DFT results

- initially bare Mo(100), then modified (added F: 7.6 per nm²), recoil ejection of F from the surface, kick along the outward normal to the F atom, which has 2 F-Mo bonds to the surface and lies 0.01 Å below the highest atom, 0.79 nm² cell at 0 K, one trajectory after a recoil of 6.058 eV: r2SCAN molecular dynamics (remark: the fragment may still share charge with the slab where its flight was stopped) spin moment inside the atomic spheres of the fluorine at 7.08 fs 0.00 μ_B, spin moment inside the atomic spheres of the fluorine at 15.23 fs 0.00 μ_B, spin moment inside the atomic spheres of the fluorine at 23.38 fs 0.00 μ_B, spin moment inside the atomic spheres of the fluorine at 35.24 fs 0.00 μ_B